Computed values

When normal spinel Mg2SnO4 [Fd-3m] is calculated with PBEsol, the mean atomic volume is 11.3 Å³/atom.

When TiTaAl4 [Amm2] is calculated with PET-MAD-S 1.6 (machine-learned potential), the bulk elastic modulus is 115 GPa.

When neutral lithium in an interstitial position in InGaAl4P6 [C222] (24-atom cell, μi = μi(pure element)) is calculated with PBE+D3(BJ) (remark: doubtful: it includes the strain energy of another functional's geometry), the defect formation energy is 0.30 eV.

When an In2GaP3(100) slab [I-4m2] (slab thickness = 8.1 Å) is calculated with PET-OMat-S+D3(BJ) (machine-learned potential), the surface formation energy is 0.84 J/m2.

When ordered InP0.5As0.5 [Pmn21] is calculated with GFN1-xTB (tight binding), the θD from elastic constants is 218.1 K.

When ruthenium at the cobalt position (6-fold site) in Ti4Co7Ge6 [Im-3m] (7.14% Ru doping) is calculated with LDA (remark: doubtful: the average over energy may be far from the value at the Fermi level itself, and can even change the other way), the electronic density of states near the Fermi level (within about 0.4 eV) is 0.531 states/eV per atom.

We ran LDA on a neutral native nitrogen interstitial in delta-MoN [P63mc] (supercell of 32 atoms) and found that its electronic density of states near the Fermi level (within about 0.4 eV) is 0.421 states/eV per atom.

We ran PW91 on the (110) surface of zinc-blende SiGe [F-43m] (9.9 Å film, hydrogen-capped) (remark: doubtful: it includes the strain energy of another functional's geometry) and found that its surface energy γ relative to the bulk crystal and gas-phase H2 is 0.105 J/m2.

When a hexagonal close-packed Ag(0001) slab (slab thickness = 21.1 Å) is calculated with PBE, the electronic density of states near the Fermi level (within about 0.2 eV) is 0.305 states/eV per atom.

We ran HSE06@PBE on a neutral Se-on-S antisite in Cd2SSe [R3m] (28-atom cell) and found that its calculated largest spacing between adjacent energy levels near the Fermi level is 1.407 eV and its calculated gap between the highest occupied and lowest unoccupied levels is 1.407 eV.

We ran PBE on a sheet of Ta4Se5S3 (remark: doubtful: it includes the strain energy of another functional's geometry) and found that its formation energy per atom is -0.89 eV/atom.

When O substituting for N in wurtzite InN [P63mc] (25% O) is calculated with LDA, the calculated gap between the highest occupied and lowest unoccupied levels is 0.000 eV.

When gold at the zinc position in BeZnO2 [I-42d] (substituted fraction x = 1/10) is calculated with r²SCAN, the net spin magnetisation per cell is 1 Bohr magnetons and the highest spin magnetic moment among all atomic sites is 0.421 Bohr magnetons.

When the (11-20) surface of NbMoN2 [P-6m2] (8.8 Å film) is calculated with PBEsol, the electronic density of states near the Fermi level (within about 0.2 eV) is 0.379 states/eV per atom.

We ran SevenNet-l3i5 (machine-learned potential) on Cd4SO3 [P-43m] and found that its isotropic shear modulus μ (Hill approximation) is 17.17 GPa, its Young's modulus (Voigt–Reuss–Hill average) is 47.99 GPa, its highest Γ-point phonon frequency of the simulation cell is 388.2 cm-1, its ΔH_mix relative to CdO (F-43m) and CdS (F-43m) is 46.98 meV per atom, its νH is 0.398 and its vL (polycrystal) is 4.178 km s⁻¹.

We ran revPBE on Li2FeTe2 [P-4m2] (remark: not the ground state; doubtful) and found that its electronic density of states near the Fermi level (within about 0.4 eV) is 0.635 states/eV per atom and its DOS spin polarization near EF is -84.03 %.